Simulation summary

the gas-phase abstraction SiHCl3 + CH3 → SiCl3 + CH4 by ωB97M-V//ωB97X-D3(BJ) → enthalpy of reaction at 298 K -50.5 kJ/mol, ΔrG(100 °C, 1 bar) -49.1 kJ/mol, ΔrG(200 °C, 1 bar) -48.3 kJ/mol, ΔrG(300 °C, 1 bar) -47.4 kJ/mol, ΔrG(400 °C, 1 bar) -46.3 kJ/mol